DFT results

r²SCAN+rVV10 gives Ir-193 Moessbauer spectrometry of cesium iridium chloride (Cs2IrCl6) (space group Fm-3m) an iridium isomer shift referenced to metallic iridium of -1.15 mm/s.